compound	symmetry	system	theory	remark	result
wurtzite aluminium nitride	-	scandium–vacancy defect pair (Sc(Al)–V(Al)), energetically preferred configuration in each charge state	HSE06	not checked against measurements	change in defect formation energy at -1.5% volumetric strain under hydrostatic deformation, charge state -3, Fermi level at the VBM 233 meV; change in defect formation energy at +1.5% volumetric strain under hydrostatic deformation, charge state -3, Fermi level at the VBM -247 meV; change in defect formation energy at -2% biaxial strain in the (001) plane for charge state -3, with the Fermi level at the VBM 1394 meV; change in defect formation energy at +2% biaxial strain in the (001) plane for charge state -3, with the Fermi level at the VBM -1534 meV; change in defect formation energy at -1% strain under uniaxial stress along [100] for charge state -3, most favorable orientation, Fermi level at the VBM 258 meV; change in defect formation energy at +1% strain under uniaxial stress along [100] for charge state -3, most favorable orientation, Fermi level at the VBM -296 meV
monoclinic ZrO2	P21/c	Sr on Zr's site next to Ti on Zr's site, in its lowest form at each charge	HSE06	not checked against measurements	change in defect formation energy at -1.5% volumetric strain under hydrostatic deformation, charge state -2, Fermi level at the VBM 206 meV; change in defect formation energy at +1.5% volumetric strain under hydrostatic deformation, charge state -2, Fermi level at the VBM -183 meV; change in defect formation energy at -2% biaxial strain in the (001) plane for charge state -2, with the Fermi level at the VBM 384 meV; change in defect formation energy at +2% biaxial strain in the (001) plane for charge state -2, with the Fermi level at the VBM -326 meV; change in defect formation energy at -1% strain under uniaxial stress along [100], charge state -2, Fermi level at the VBM 123 meV; change in defect formation energy at +1% strain under uniaxial stress along [100], charge state -2, Fermi level at the VBM -126 meV
carbon	Fd-3m, No. 227	magnesium–magnesium defect pair (Mg(C)–Mg(C)), energetically preferred configuration in each charge state	HSE06	-	change in defect formation energy at -1.5% volumetric strain under hydrostatic deformation, charge state -2, Fermi level at the VBM 790 meV; change in defect formation energy at +1.5% volumetric strain under hydrostatic deformation, charge state -2, Fermi level at the VBM -779 meV; formation energy relative to the unstrained crystal at -2% biaxial strain in the (001) plane, most stable orientation, defect charge -2, Fermi energy at the valence band edge 1548 meV; formation energy relative to the unstrained crystal at +2% biaxial strain in the (001) plane, most stable orientation, defect charge -2, Fermi energy at the valence band edge -2349 meV; change in defect formation energy at -1% strain under uniaxial stress along [110] for charge state -2, most favorable orientation, Fermi level at the VBM 201 meV; change in defect formation energy at +1% strain under uniaxial stress along [110] for charge state -2, most favorable orientation, Fermi level at the VBM -730 meV
sphalerite (zinc(II) sulfide)	-	aluminum–hydrogen defect pair (Al(Zn)–H(i)), energetically preferred configuration in each charge state	HSE06	not checked against measurements	formation energy relative to the unstrained crystal at -1.5% hydrostatic volume strain, defect charge 0 5 meV; formation energy relative to the unstrained crystal at +1.5% hydrostatic volume strain, defect charge 0 -5 meV; strain-induced change in formation energy of the defect in charge state 0, most favourable orientation, (001) biaxial strain of -2% 13 meV; strain-induced change in formation energy of the defect in charge state 0, most favourable orientation, (001) biaxial strain of +2% 3 meV; strain-induced shift in formation energy for the lowest-energy defect orientation, uniaxial stress along [110], -1% strain, q = 0 -11 meV; strain-induced shift in formation energy for the lowest-energy defect orientation, uniaxial stress along [110], +1% strain, q = 0 -13 meV
monoclinic hafnium dioxide	-	aluminum–sulfur defect pair (Al(Hf)–S(O)), energetically preferred configuration in each charge state	HSE06	not checked against measurements	change in defect formation energy at -1.5% volumetric strain under hydrostatic deformation, charge state +3, Fermi level at the VBM 25 meV; change in defect formation energy at +1.5% volumetric strain under hydrostatic deformation, charge state +3, Fermi level at the VBM -81 meV; change in defect formation energy at -2% biaxial strain in the (001) plane for charge state +3, with the Fermi level at the VBM 76 meV; change in defect formation energy at +2% biaxial strain in the (001) plane for charge state +3, with the Fermi level at the VBM -268 meV; change in defect formation energy at -1% strain under uniaxial stress along [100], charge state +3, Fermi level at the VBM -61 meV; change in defect formation energy at +1% strain under uniaxial stress along [100], charge state +3, Fermi level at the VBM 45 meV
HfSiO4	I41/amd	N on O's site next to P on Si's site, in its lowest form at each charge	HSE06	the supercell may bias an open shell's anisotropy; not checked against measurements	change in defect formation energy at -1.5% volumetric strain under hydrostatic deformation, charge state +1, Fermi level at the VBM 10 meV; change in defect formation energy at +1.5% volumetric strain under hydrostatic deformation, charge state +1, Fermi level at the VBM -10 meV; change in defect formation energy at -2% biaxial strain in the (001) plane for charge state +1, with the Fermi level at the VBM 70 meV; change in defect formation energy at +2% biaxial strain in the (001) plane for charge state +1, with the Fermi level at the VBM -70 meV; change in defect formation energy at -1% strain under uniaxial stress along [100] for charge state +1, most favorable orientation, Fermi level at the VBM 3 meV; change in defect formation energy at +1% strain under uniaxial stress along [100] for charge state +1, most favorable orientation, Fermi level at the VBM -31 meV
hexagonal gallium(III) nitride	-	osmium-for-gallium substitution (Os(Ga)), energetically preferred configuration in each charge state	HSE06	not checked against measurements	change in defect formation energy at -1.5% volumetric strain under hydrostatic deformation, charge state +1, Fermi level at the VBM 69 meV; change in defect formation energy at +1.5% volumetric strain under hydrostatic deformation, charge state +1, Fermi level at the VBM -66 meV; change in defect formation energy at -2% biaxial strain in the (001) plane for charge state +1, with the Fermi level at the VBM 250 meV; change in defect formation energy at +2% biaxial strain in the (001) plane for charge state +1, with the Fermi level at the VBM -102 meV; change in defect formation energy at -1% strain under uniaxial stress along [100] for charge state +1, most favorable orientation, Fermi level at the VBM 78 meV; change in defect formation energy at +1% strain under uniaxial stress along [100] for charge state +1, most favorable orientation, Fermi level at the VBM -6 meV
magnesia	Fm-3m, No. 225	sodium–sodium defect pair (Na(Mg)–Na(Mg)), energetically preferred configuration in each charge state	HSE06	the supercell may bias an open shell's anisotropy; not checked against measurements	change in defect formation energy at -1.5% volumetric strain under hydrostatic deformation, charge state -1, Fermi level at the VBM 179 meV; change in defect formation energy at +1.5% volumetric strain under hydrostatic deformation, charge state -1, Fermi level at the VBM -179 meV; formation energy relative to the unstrained crystal at -2% biaxial strain in the (001) plane, most stable orientation, defect charge -1, Fermi energy at the valence band edge 259 meV; formation energy relative to the unstrained crystal at +2% biaxial strain in the (001) plane, most stable orientation, defect charge -1, Fermi energy at the valence band edge -359 meV; change in defect formation energy at -1% strain under uniaxial stress along [110] for charge state -1, most favorable orientation, Fermi level at the VBM 12 meV; change in defect formation energy at +1% strain under uniaxial stress along [110] for charge state -1, most favorable orientation, Fermi level at the VBM -141 meV
sapphire (aluminium oxide)	-	silicon–zirconium defect pair (Si(Al)–Zr(Al)), energetically preferred configuration in each charge state	HSE06	not checked against measurements	change in defect formation energy at -1.5% volumetric strain under hydrostatic deformation, charge state -2, Fermi level at the VBM 646 meV; change in defect formation energy at +1.5% volumetric strain under hydrostatic deformation, charge state -2, Fermi level at the VBM -640 meV; change in defect formation energy at -2% biaxial strain in the (001) plane for charge state -2, with the Fermi level at the VBM 1713 meV; change in defect formation energy at +2% biaxial strain in the (001) plane for charge state -2, with the Fermi level at the VBM -2091 meV; change in defect formation energy at -1% strain under uniaxial stress along [100] for charge state -2, most favorable orientation, Fermi level at the VBM 290 meV; change in defect formation energy at +1% strain under uniaxial stress along [100] for charge state -2, most favorable orientation, Fermi level at the VBM -378 meV
zincite (zinc(II) oxide)	-	lithium–lithium defect pair (Li(Zn)–Li(Zn)), energetically preferred configuration in each charge state	HSE06	the pair may not be bound; not checked against measurements	change in defect formation energy at -1.5% volumetric strain under hydrostatic deformation, charge state -2, Fermi level at the VBM -90 meV; change in defect formation energy at +1.5% volumetric strain under hydrostatic deformation, charge state -2, Fermi level at the VBM 70 meV; change in defect formation energy at -2% biaxial strain in the (001) plane for charge state -2, with the Fermi level at the VBM -165 meV; change in defect formation energy at +2% biaxial strain in the (001) plane for charge state -2, with the Fermi level at the VBM 94 meV; change in defect formation energy at -1% strain under uniaxial stress along [100] for charge state -2, most favorable orientation, Fermi level at the VBM -55 meV; change in defect formation energy at +1% strain under uniaxial stress along [100] for charge state -2, most favorable orientation, Fermi level at the VBM -17 meV
rhombohedral lanthanum aluminum oxide	-	scandium-for-aluminum substitution (Sc(Al)), energetically preferred configuration in each charge state	HSE06	rough, as the host's stress is far from linear; the supercell may bias an open shell's anisotropy; not checked against measurements	change in defect formation energy at -1.5% volumetric strain under hydrostatic deformation, charge state +1, Fermi level at the VBM 254 meV; change in defect formation energy at +1.5% volumetric strain under hydrostatic deformation, charge state +1, Fermi level at the VBM -246 meV; change in defect formation energy at +2% biaxial strain in the (001) plane for charge state +1, with the Fermi level at the VBM -524 meV; change in defect formation energy at -1% strain under uniaxial stress along [100] for charge state +1, most favorable orientation, Fermi level at the VBM 153 meV; change in defect formation energy at +1% strain under uniaxial stress along [100] for charge state +1, most favorable orientation, Fermi level at the VBM -39 meV
zinc blende ZnSe	-	germanium-for-zinc substitution (Ge(Zn)), energetically preferred configuration in each charge state	HSE06	not checked against measurements	change in defect formation energy at -1.5% volumetric strain under hydrostatic deformation, charge state +2, Fermi level at the VBM 70 meV; change in defect formation energy at +1.5% volumetric strain under hydrostatic deformation, charge state +2, Fermi level at the VBM -70 meV; change in defect formation energy at -2% biaxial strain in the (001) plane for charge state +2, with the Fermi level at the VBM 194 meV; change in defect formation energy at +2% biaxial strain in the (001) plane for charge state +2, with the Fermi level at the VBM 113 meV; change in defect formation energy at -1% strain under uniaxial stress along [110], charge state +2, Fermi level at the VBM 108 meV; change in defect formation energy at +1% strain under uniaxial stress along [110], charge state +2, Fermi level at the VBM 31 meV